DFT results

Formula, Space group, System, Method, Remark, Adsorption energy of S by RPBE [eV]
Ag1 Ba1 Bi1 Cu1 Sb1(112), P4/nmm, slab: large, RPBE, relaxed again to a volume 8% larger than its try's, -0.87
Cu3 Ir1(010), Pnma, -, RPBE, -, -1.375